DFT results

Crystal	Symmetry	System	Functional	Remark	Result
Hf2ZrTiSe8	-	atomically thin sheet	TASK	-	E_vac − E_CBM 5.02 eV
WMo2Ge6	Immm	-	hybrid DFT (HSE06)	-	theoretical energy gap 0.00 eV
CdHg5Te6	P1	Hg-site Au (site 3 of 5), substitution level 1/10	hybrid DFT (HSE06)	doubtful: it includes the strain energy of another functional's geometry	substitution energy 0.94 eV
Cu4Al3	R3	-	hybrid DFT (HSE06)	-	Debye temperature from elastic constants 416.3 K
SrAu4ZnIn	-	(100)-oriented slab, thickness ≈ 7 Å, Pt substituted for the outermost Au	HISS	-	density of states within about 0.2 eV of the Fermi energy 0.353 states/eV per atom
TaRuCo	P63/mmc	-	DFT (r2SCAN)	-	a-axis length 4.223 angstrom; unit-cell parameter c 5.284 angstrom
In3Ga3PAs5	Cm	Ge substituting for Ga (site 2 of 3), 16.7% Ge	r2SCAN+D3(BJ)-ATM	-	theoretical ε(lowest unoccupied) − ε(highest occupied) 0.000 eV
PdNiSb4	P21/c	-	GAM	-	heat of formation -0.01 eV/atom